Computed values

At the SOGGA level, tetragonal Al2TeSe4 (space group I4/m, no. 87) (-3% uniaxial strain along [110], other dimensions held) shows a lowest zone-centre optic mode frequency (negative when imaginary) of 93.71 cm^-1, a direction-averaged optical dielectric constant of 10.87 and an orientationally averaged refractive index in the long-wavelength limit of 3.297. At the MACE-MPA-0 (machine-learned potential) level, MgAg2SnTe4 (space group I-4) shows a volume per atom of 34.6 Å³ per atom. According to MACE-MPA-0 (machine-learned potential), Ti2TaGe2Si4 (space group C222) has a lowest zone-centre optic mode frequency (negative when imaginary) of 129.1 cm^-1. At the rVV10 level, rhombohedral Sr2TeBr2 (space group R-3m, no. 166) shows a lowest zone-centre optic mode frequency (negative when imaginary) of 55.09 cm^-1. At the PBEsol level, tetragonal ordered CdS0.2Te0.8 (space group I-4, no. 82) shows a lowest zone-centre optic mode frequency (negative when imaginary) of 40.55 cm^-1. At the r2SCAN level, rhombohedral PbB2ZrS6 (space group R-3, no. 148) shows a direction-averaged optical dielectric constant of 7.856 and an orientationally averaged refractive index in the long-wavelength limit of 2.803. According to r2SCAN, LaCu2In3 (space group P6/mmm) has a bulk modulus K of 78 GPa. According to HSE06, rhombohedral scandium lead titanium oxide Sc2PbTiO6 (space group R3, no. 146) has a computed smallest direct gap of 3.969 eV. According to HSE06, tetragonal barium mercury fluoride BaHgF4 (space group P4/mmm, no. 123) has a ΔH_f of -2.74 eV/atom. According to PET-OMat-S (machine-learned potential), hexagonal La-Ga-Al compound LaGaAl (space group P63/mmc, no. 194) has a Hill-averaged shear modulus G_H of 48.59 GPa, an aggregate Young's modulus Y (VRH) of 115.9 GPa, an elastic stiffness constant C11 of 141.8 GPa, an elastic stiffness constant C12 of 35.79 GPa, an elastic stiffness constant C13 of 35.44 GPa and an elastic stiffness constant C33 of 85.08 GPa. According to TASK, monoclinic ordered Cs0.5Na0.5GeH3 (space group Pm, no. 6) (remark: doubtful) has a direction-averaged hole mass m_h (harmonic mean) of 1.448 m0. At the r2SCAN+D3(BJ) level, chalcopyrite CuBSe2 (+1% biaxial strain in the (001) plane) shows a volume per atom of 16.8 Å³ per atom. At the r2SCAN level, orthorhombic sodium aluminum hydride NaAlH2 (space group Cmcm, no. 63) shows a volume per atom of 15.4 Å³ per atom. At the HSE12 level, trigonal W2CrSi2C5 (space group P3m1, no. 156) (on the lattice of W2HfSi2C5) shows a magnetic moment per atom of 0.28 μB per atom. At the r2SCAN+D3(BJ) level, monoclinic NbOCl2Br (space group C2/m, no. 12) shows a lowest zone-centre optic mode frequency (negative when imaginary) of -131.5 cm^-1. According to rVV10, trigonal silver hafnium chloride Ag2HfCl6 (space group P-31m, no. 162) (remark: doubtful) has a direction-averaged hole mass m_h (harmonic mean) of 1.750 m0. According to PET-OMat-S (machine-learned potential), tetragonal Hf-Nb-Rh compound HfNbRh6 (space group P4/mmm, no. 123) (remark: without LO-TO splitting) has a highest-frequency Γ mode without LO–TO splitting of 216 cm^-1. At the PET-MAD-S 1.6 (machine-learned potential) level, tetragonal Mg-Zr-Al compound MgZr2Al (space group I4/mmm, no. 139) shows a bulk modulus K of 79 GPa. According to PBEsol, Cu4TiS4 (space group I-42m) has a volume per atom of 16.7 Å³ per atom. At the HSE06 level, MgZn2Ga3 (space group Cmmm) shows a N(E) within ~0.2 eV of E_F of 0.306 states/eV per atom. At the CHGNet 0.3.0 (machine-learned potential) level, orthorhombic ordered In0.75Al0.25As0.75Sb0.25 (space group Pmm2, no. 25) (at 1 GPa) (remark: doubtful: it relaxed to a cell whose proportions differ from the given one's by over 8%) shows a volume per atom of 28.4 Å³ per atom. According to r2SCAN, tetragonal Zr-Sc-Ag compound Zr3ScAg4 (space group I4mm, no. 107) (remark: without LO-TO splitting) has a highest-frequency Γ mode without LO–TO splitting of 231 cm^-1. According to HSE06, monoclinic Co-Au-Bi compound CoAuBi3 (space group P21/m, no. 11) (+2% biaxial strain in the (001) plane) has a N(E) within ~0.2 eV of E_F of 0.368 states/eV per atom, an energy relative to the unstrained structure of 5.053 meV/atom and a direction-averaged in-plane stress σ_ip (positive for tension) of 1.604 GPa. According to r2SCAN+D3(BJ)-ATM, n = 2 Ruddlesden–Popper Sr3Ti2O7 (+1.6% biaxial strain in the (001) plane, other dimensions held) (remark: without LO-TO splitting) has a highest-frequency Γ mode without LO–TO splitting of 688 cm^-1. According to r2SCAN, zincblende Si0.5Ge0.5 (space group F-43m, no. 216) (at 4.5 GPa) has a Poisson's ratio (Voigt–Reuss–Hill average) of 0.234, a polycrystalline P-wave velocity of 6.844 km/s, a transverse sound velocity v_t of the polycrystalline aggregate of 4.036 km/s and a θ_D^el of 488.0 K. At the r2SCAN level, monoclinic Rb3Sc3Te4Se2 (space group C2/m, no. 12) shows a computed E_g of 1.33 eV. At the PBEsol level, monoclinic TaTi2CN2 (space group Cm, no. 8) shows a computed E_g of 0.00 eV. According to r2SCAN, rhombohedral strontium cadmium tin oxide SrCdSn2O6 (space group R3, no. 146) has a computed E_g of 2.29 eV. According to PBEsol, EuAgSn3 (space group I4mm) has a magnetic moment per atom of 1.39 μB per atom. According to PBEsol, Ti4TaC4 (space group I4/m) has a N(E) within ~0.2 eV of E_F of 0.410 states/eV per atom, a Hill-averaged shear modulus G_H of 163.1 GPa, an aggregate Young's modulus Y (VRH) of 396.5 GPa, an elastic stiffness constant C11 of 487.9 GPa, an elastic stiffness constant C12 of 95.67 GPa and an elastic stiffness constant C13 of 108.9 GPa. According to HISS+SOC, tetragonal ordered Mg0.2Hg0.8S0.2Te0.8 (space group I-4m2, no. 119) has a computed E_g of 0.60 eV. At the rev-vdW-DF2 level, Na2GeBr2Cl2 (space group Cmmm) (+1% uniaxial strain along [010]) shows a volume per atom of 26.8 Å³ per atom.